Computed values

Formula  Space group  System  Theory  Remark  Result  experimental value
CrV(BO3)2  R-3  temperature: 300  Boltzmann equation in r²SCAN+U  without scattering by spins  mean lattice thermal conductivity in r2SCAN+U at 300 K 39.6 W/(m K); lattice thermal conductivity in its worst direction at 300 K by the Boltzmann equation in r2SCAN+U 35.69 W/(m K); ratio of the best direction's lattice thermal conductivity to the worst's at 300 K by the Boltzmann equation in r2SCAN+U 1.17  -
ZnCu2O3  #119  temperature: 300  Boltzmann equation in r²SCAN+U  without scattering by spins  mean lattice thermal conductivity in r2SCAN+U at 300 K 27.8 W/(m K); lattice thermal conductivity in its worst direction at 300 K by the Boltzmann equation in r2SCAN+U 8.60 W/(m K); ratio of the best direction's lattice thermal conductivity to the worst's at 300 K by the Boltzmann equation in r2SCAN+U 4.34  -
TbBiV2W2O12  Pc  temperature: 300  Boltzmann equation in r²SCAN+U  without scattering by spins  mean lattice thermal conductivity in r2SCAN+U at 300 K 3.37 W/(m K); lattice thermal conductivity in its worst direction at 300 K by the Boltzmann equation in r2SCAN+U 2.61 W/(m K); ratio of the best direction's lattice thermal conductivity to the worst's at 300 K by the Boltzmann equation in r2SCAN+U 1.64  -
VFeF4  #65  temperature: 300  Boltzmann equation in r²SCAN+U  without scattering by spins  mean lattice thermal conductivity in r2SCAN+U at 300 K 10.0 W/(m K); lattice thermal conductivity in its worst direction at 300 K by the Boltzmann equation in r2SCAN+U 7.68 W/(m K); ratio of the best direction's lattice thermal conductivity to the worst's at 300 K by the Boltzmann equation in r2SCAN+U 1.85  -
tenorite (CuO)  -  temperature: 300  Boltzmann equation in r²SCAN+U  without scattering by spins  mean lattice thermal conductivity in r2SCAN+U at 300 K 54.2 W/(m K); lattice thermal conductivity in its worst direction at 300 K by the Boltzmann equation in r2SCAN+U 34.52 W/(m K); ratio of the best direction's lattice thermal conductivity to the worst's at 300 K by the Boltzmann equation in r2SCAN+U 2.01  thermal conductivity 13.5 W/(m K) (298 K)
Ag2Zn2FeP3O12  #9  temperature: 300  Boltzmann equation in r²SCAN+U  without scattering by spins  mean lattice thermal conductivity in r2SCAN+U at 300 K 1.10 W/(m K); lattice thermal conductivity in its worst direction at 300 K by the Boltzmann equation in r2SCAN+U 0.90 W/(m K); ratio of the best direction's lattice thermal conductivity to the worst's at 300 K by the Boltzmann equation in r2SCAN+U 1.35  -
NiCu2GeO4  #10  temperature: 300  Boltzmann equation in r²SCAN+U  without scattering by spins  mean lattice thermal conductivity in r2SCAN+U at 300 K 25.6 W/(m K); lattice thermal conductivity in its worst direction at 300 K by the Boltzmann equation in r2SCAN+U 16.87 W/(m K); ratio of the best direction's lattice thermal conductivity to the worst's at 300 K by the Boltzmann equation in r2SCAN+U 2.38  -
RhCuO2  #194  temperature: 300  Boltzmann equation in r²SCAN+U  -  mean lattice thermal conductivity in r2SCAN+U at 300 K 81.3 W/(m K); lattice thermal conductivity in its worst direction at 300 K by the Boltzmann equation in r2SCAN+U 80.67 W/(m K); ratio of the best direction's lattice thermal conductivity to the worst's at 300 K by the Boltzmann equation in r2SCAN+U 1.01; mean width of the phonons, as a share of their frequency, at 300 K by the Boltzmann equation in r2SCAN+U 0.52 %; share of the lattice thermal conductivity that is tunnelling between modes at 300 K by the Boltzmann equation in r2SCAN+U 0.14 %  -
Ag2Ni3Mn3FePdP6O24  #5  temperature: 300  Boltzmann equation in r²SCAN+U  without scattering by spins  mean lattice thermal conductivity in r2SCAN+U at 300 K 1.44 W/(m K); lattice thermal conductivity in its worst direction at 300 K by the Boltzmann equation in r2SCAN+U 1.19 W/(m K); ratio of the best direction's lattice thermal conductivity to the worst's at 300 K by the Boltzmann equation in r2SCAN+U 1.38  -
V2TiCr2O10  #11  temperature: 300  Boltzmann equation in r²SCAN+U  without scattering by spins  mean lattice thermal conductivity in r2SCAN+U at 300 K 13.3 W/(m K); lattice thermal conductivity in its worst direction at 300 K by the Boltzmann equation in r2SCAN+U 9.88 W/(m K); ratio of the best direction's lattice thermal conductivity to the worst's at 300 K by the Boltzmann equation in r2SCAN+U 1.60  -
PdCu3O3  #15  temperature: 300  Boltzmann equation in r²SCAN+U  without scattering by spins  mean lattice thermal conductivity in r2SCAN+U at 300 K 13.8 W/(m K); lattice thermal conductivity in its worst direction at 300 K by the Boltzmann equation in r2SCAN+U 12.41 W/(m K); ratio of the best direction's lattice thermal conductivity to the worst's at 300 K by the Boltzmann equation in r2SCAN+U 1.23  -
NiLiO2  #12  temperature: 300  Boltzmann equation in r²SCAN+U  without scattering by spins  mean lattice thermal conductivity in r2SCAN+U at 300 K 15.6 W/(m K); lattice thermal conductivity in its worst direction at 300 K by the Boltzmann equation in r2SCAN+U 5.67 W/(m K); ratio of the best direction's lattice thermal conductivity to the worst's at 300 K by the Boltzmann equation in r2SCAN+U 4.95  -